Simulation summary

At the r2SCAN, against HSE06's band edges level, the Si interstitial (Si_i) in tri-α-PbO2-type O6Ta2Zn shows a trap depth of the deepest defect level, relative to the nearest band edge of 0.51 eV. At the r²SCAN level, an O self-interstitial (O_i) in La2O4Zn in Pnma shows a binding energy for single-O insertion of -0.02 eV, a ΔV on adding one O atom of -1.5 Å3 and a net cell magnetic moment change ΔM for one added O atom of 0.00 Bohr magnetons. At the band alignment in G0W0 (on r2SCAN's bands) level, a (11-20)-oriented surface of CdGa4P4S in R3m shows a G0W0 ionization potential of 6.16 eV and an electron affinity χ at the G_0W_0 level of 3.67 eV. At the r²SCAN level, the (105) surface of Ta4WGeB2 in I4/mcm shows a surface formation energy of 3.1 J m-2. According to r²SCAN, the (20-1) surface of Lu2Cu3Ga in Cm has a surface formation energy of 1.2 J m-2. According to the study of adsorption in HSE06 (starting from r2SCAN's structures), a (10-10)-oriented surface of GaInO5Zn2 in P6_3/mmc has an E_ads of H2O (HSE06) of -1.00 eV, an E_ads of NH3 (HSE06) of -1.10 eV and an adsorption energy of H2O relative to that of NH3 at the HSE06 level of 0.10 eV. According to HSE06 with spin-orbit coupling where it matters, at 300 K, ordered Mg0.25Cd0.5Zn0.25O in Imma has a HSE06 hole DOS mass of 2.64 m0. At the r²SCAN level, a (001)-oriented surface of Ba3Ni2O7 in I4/mmm shows a surface formation energy of 0.3 J m-2.